Computed values

crystal, functional, remark, "bond dissociation enthalpy, ΔH_298 [kJ mol⁻¹]"
gas-phase reaction Bi(SMe)3 → Bi(SMe)2 + SMe, CCSD(T)//PBE0-D3(BJ), not checked against measurements, 210.6
gas-phase reaction LuH3 → LuH2 + H, CCSD(T)//PBE0-D3(BJ), not checked against measurements, 304.4